PET-OMAD-S (machine-learned potential) run on Nb4CN3 (R-3m, #166) finished: single-crystal elastic constant C44 = 184.8 GPa
GGA-PBE run on cotunnite HfO2, biaxially strained by -1% in the (010) plane finished: softest optical mode frequency at q = 0 (negative if unstable) = 77.63 1/cm, ⟨ε_∞⟩ = 5.644, static refractive index n(0) averaged over directions = 2.376 [measured: unstrained HfO2 (phase not stated): electronic permittivity = 4 (from refractive index squared), refractive index = 1.95 (infrared)]
GGA-PBEsol run on In3AlP4 (Pm) finished: hole eff. mass (directional harmonic avg.) = 0.226 m_0
r²SCAN run on SnMgO3 (R3c, #161), at 5 GPa finished: average volume per atom = 10.8 Å³ per atom